Calculated properties

Task: estimate the optB86b-vdW result for Ba₂Na₂P (space group P3̄m1, no. 164).
Answer: theoretical density 2.56 g/cm3 and DOS at the Fermi level 0.51 per eV per atom